Crystal  Space group  Case  Theory  Remark  Result
monoclinic Pt2AgAu  P2/m  biaxially strained by -1% in the (001) plane  DFT (r2SCAN)  -  lowest optical phonon at the zone centre (negative if imaginary) 63.11 cm⁻¹
tetragonal ZrGaAl2  I4/mmm  under 5 GPa pressure  DFT (r2SCAN)  doubtful  lowest optical phonon at the zone centre (negative if imaginary) 78.51 cm⁻¹
orthorhombic Cs2Pb2I2Cl3Br  Amm2  +5.4% shear, axes [100] and [001]  CAM-B3LYP  -  lowest optical phonon at the zone centre (negative if imaginary) 11.92 cm⁻¹
rhombohedral LaIrH6  R-3m  biaxially strained by -1.2% in the (11-20) plane  r2SCAN+D3(BJ)  -  lowest optical phonon at the zone centre (negative if imaginary) 78.88 cm⁻¹; mean electronic relative permittivity 6.319; long-wavelength refractive index (mean over directions) 2.514